{"formula": "amorphous multicomponent oxide with In, Ga and Zn cations in a mole ratio of 1:3:6", "case": "Ga atom (bonded to 4 O; 2.85 Å from the defect) at an O vacancy holding one H (charge +1; as H on metal; the missing O was bonded to 1 Ga and 2 Zn; nearest metals Zn at 1.8 Å, Ga at 1.8 Å, Ga at 2.8 Å, Zn at 2.9 Å and Zn at 3.4 Å)", "xc": "HSE06 on r2SCAN geometries", "remark": "such values missed their lab check; a learned potential made the glass", "quadrupole coupling C_Q of ⁷¹Ga [MHz]": 13.1}